GGA-PBEsol gives S transport along the (10-12)/[1-210] symmetric tilt grain boundary in hexagonal close-packed Ru (remark: the same calculation in r2SCAN missed its lab check) a segregation energy from its most stable site in bulk Ru (negative if bound) of -1.53 eV.